| Crystal | System | Functional | Remark | ¹⁷O C_Q [MHz] |
|---|---|---|---|---|
| low-density non-crystalline InGaZnO4 (mass density 4.75 g/cm³) | O atom (bonded to 2 Ga and 1 Zn at 1.83 to 1.92 Å), defect-free, quenched sample 5 | r2SCAN with semicore states | such values missed their lab check; a learned potential made the glass | 5.46 |